Q: What does optB88-vdW on rev-vdW-DF2 geometries give for an ordered monolayer of the alcohol C4H10O (R-OH → RO* + ½ H2, R = butyl) on bare Cu(111) (4.55 molecules per nm², 1 per cell) (remark: not checked against measurements; noisy by about 0.05 eV)?
A: The Φ_bare is 5.07 eV.